Computed values

Cs2AgSbCl6 double perovskite (Fm-3m) was studied in DFT-HSE06, where its theoretical VBM–CBM gap equals 2.2 eV.